Simulation summary

Zr₂Ni₃CuGa₂ in P3m1, Pb_Ga center (next to 3 Cu and 3 Ni), 1 in 8; vdW-DF3-opt2 (remark: doubtful: it includes the strain energy of another functional's geometry); substitution energy 1.44 eV
ScTlGeCl₆, thin film exposing the (112̄0) face, about 10 Å thick (on the ordered crystal's own axes), with F for the outermost Cl; r2SCAN; ionization potential 6.78 eV